DFT results

| Formula | Space group | Case | Functional | Atomic volume [Å3/atom] |
|---|---|---|---|---|
| ordered InAs0.2Sb0.8 | I-4 | - | DFT (LDA) | 33 |
| Sn2PtS6 | P-3m1 | - | rev-vdW-DF2 | 21 |
| MoAg | Pm-3m | - | DFT (LDA) | 16 |
| CaCu3PdZn2 | Fmm2 | under biaxial strain of +1.6% in the (001) plane | SevenNet-0 (machine-learned potential) | 16 |